Computed values

Compound  Symmetry  Case  Functional  Result  lab value
cubic niobium cobalt germanide Nb₆CoGe  Pm-3, No. 200  -  r²SCAN  volume 16.7 Å³/atom  -
orthorhombic Na₇(HPO₄)₂(PO₄)  Pmn2₁, No. 31  -  HSE06  calculated E_g (direct) 5.73 eV  -
monoclinic TlGeClF₂  P2₁/m, No. 11  -  r2SCAN+rVV10  volume 21.7 Å³/atom  -
orthorhombic cesium barium indium iodide CsBaInI₄  P2₁2₁2₁, No. 19  -  r²SCAN  total magnetic moment per atom 0.00 μB per atom  -
orthorhombic calcium cadmium arsenide Ca₂CdAs₂  Cmc2₁, No. 36  -  r2SCAN+rVV10  mass density 4.54 g/cc; decomposition energy ΔE_d (compound minus competing phases) -51 meV/atom; crystal binding energy relative to isolated atoms 3.50 eV/atom  -
demicheleite-(Br) (BiSBr)  Pnma, No. 62  -  r2SCAN+rVV10  m_h* along the heaviest direction 2.38 m_e; energy separation between the highest and second-highest valence bands at the VBM k-point 0.33 eV; smallest splitting between the lowest and next conduction bands near the conduction band minimum 0.00 eV; minimum VB1–VB2 splitting over states near the VBM 0.00 eV; heavier-carrier mean m* 1.54 m_e  -
Ba2YbTl2H2  I4/mmm  -  r²SCAN  total magnetic moment per atom 0.00 μB per atom  -
trigonal lithium cadmium tungsten oxide Li₂Cd₂W₂O₉  P-3c1, No. 165  -  r²SCAN  E_f -2.08 eV/atom  -
BaSrHfGeO6  Pmmm  -  r2SCAN+rVV10  E_f -3.10 eV/atom  -
SrSb2  P21/m  -  r2SCAN+rVV10  volume 31.8 Å³/atom  -
rhombohedral barium nickel rhodium fluoride Ba₂NiRhF  R3m, No. 160  -  r2SCAN+rVV10  E_f -1.27 eV/atom  -
sulvanite Cu₃NbS₄  P-43m, No. 215  temperature: 600, bands: hse06, carriers: electrons, doping: 21  phonons at Γ and the response to a field (r2SCAN+rVV10)  DC dielectric constant specified in the AMSET settings 6.6; polar phonon effective energy ħω_eff 52 meV  -
orthorhombic potassium gold telluride KAuTe  Pmma, No. 51  -  BEEF-vdW  mass density 5.14 g/cc  -
rhombohedral KBiTeS  R3m, No. 160  -  vdW-DF3-opt2  E_f -0.74 eV/atom  -
Na2PdP2  P4/mbm  -  r2SCAN+rVV10  E_f -0.56 eV/atom  -
xenotime-type LuPO₄  -  gap: HSE06, wavelength: 589, thickness: 500  r²SCAN  calculated Kane energy at the minimum direct band gap 0.00 eV  -
orthorhombic rhenium ruthenium phosphide ReRuP  Pnma, No. 62  -  r²SCAN  mass density 13.33 g/cc; decomposition energy ΔE_d (compound minus competing phases) 76 meV/atom; crystal binding energy relative to isolated atoms 6.09 eV/atom; Fermi-level density of states 0.18 per eV per atom  -
monoclinic zirconium titanium sulfide ZrTi₂S₆  C2/m, No. 12  -  r²SCAN  mass density 3.26 g/cc; decomposition energy ΔE_d (compound minus competing phases) 18 meV/atom; crystal binding energy relative to isolated atoms 5.22 eV/atom  -
hexagonal potassium zirconium fluoride K₂ZrF₆  P-62m, No. 189  -  r2SCAN+rVV10  mass density 3.87 g/cc; decomposition energy ΔE_d (compound minus competing phases) 35 meV/atom; crystal binding energy relative to isolated atoms 5.17 eV/atom  K2ZrF6 (monoclinic, C2/c): density = 3.58 g/cm³
Th2N2S  P-3m1  -  r²SCAN  E_f -2.27 eV/atom  -
tetragonal TlInTe2  I4/mcm  -  PBEsol, on the structure from r2SCAN+rVV10, of the electrons alone  n_PBEsol 3.701; PBEsol-calculated refractive-index anisotropy Δn 0.173  -
Cs2MoSe4  Pnma  -  r²SCAN  r2SCAN electronic dielectric constant 4.79  -
MgPd2Sn2  P-4m2  -  PBEsol  volume 23.2 Å³/atom  -
monoclinic Li₃Sc(BO₃)₂  C2, No. 5  -  r²SCAN  total magnetic moment per atom 0.00 μB per atom  -